- Ca5Si6O17·6H2O (Cm): DFT-HSE06 calculated min. direct gap 6.42 eV
- ScNiCuAl (F-43m): the RPA on the bulk modulus (on r2SCAN's orbitals) RPA bulk modulus 123 GPa
- Cd3CoCr8S16 (P63mc): DFT-r2SCAN largest atomic magnetic moment 2.81 μ_B, magnetization 0.46 T, E(lowest non-FM order) − E(FM) -49 meV per magnetic atom
- CaAgCoF₆ (Cc): r2SCAN+U net magnetic moment μ 0.00 Bohr magnetons per atom
- ScRe₂C₂ (P-3m1), (01-11)-oriented surface: DFT-r2SCAN work function φ 3.70 eV
- Ni₃Cu₃Te (Amm2): DFT-r2SCAN volume 14.1 A^3/atom
- Y₂SnSe₄ (C2/m): AFQMC on cohesion (against r2SCAN+rVV10) ΔE_coh (AFQMC − DFT) -0.05 eV/atom
- half-Heusler TiIrAs (F-43m), (111) surface: DFT-r2SCAN (remark: may be polar) surface energy γ 1.81 J/m2
- Ca₂C₃ (C2/m): r2SCAN+rVV10 elastic shear modulus 46 GPa, elastic modulus 117 GPa
- BaCa₂MnPHF₄ (R3m): DFT-HSE06 calculated min. direct gap 2.74 eV, density 3.73 g/cm^3, decomposition energy ΔE_d (compound minus competing phases) 84 meV atom⁻¹
- Al₂TaO₅ (P2₁/c): DFT-r2SCAN E_f -3.11 eV/atom
- SnMo₃SiN₅ (P1): r2SCAN+rVV10 E_f -0.74 eV/atom